First-principles data

| Formula | Symmetry | Case | Method | Density of states within about 0.2 eV of the Fermi level [states/eV per atom] |
|---|---|---|---|---|
| In2AlF6 | C2/m | (010) surface, 14.5 Å film | SG4 | 0.058 |